First-principles data

DFT (r2SCAN) gives BaNi2AsP [I4mm, tetragonal] an energy of formation of -0.81 eV/atom. DFT (r2SCAN) predicts that SrPt2Zn2 [I4/mmm] has an energy of formation of -0.69 eV/atom. DFT (r2SCAN) predicts that VMoCr2 [Fm-3m, cubic] has an energy of formation of 0.05 eV/atom. DFT (r2SCAN) predicts that Tl2Pb2Ge2O7 [P-3m1, trigonal] has an energy of formation of -1.43 eV/atom.